Task: estimate the r²SCAN+rVV10 result for an individual Pt atom on the (110) surface of Cu (remark: this method missed its lab check on barriers).
Answer: lowest hopping diffusion barrier 0.507 eV, ΔE_hop, second easiest direction 2.131 eV and activation energy for adatom exchange with a surface atom 0.310 eV